CaCo2Sb2 (#139), (101) surface, 11.8 Å thick film | r2SCAN | net spin moment 0.63 μB per atom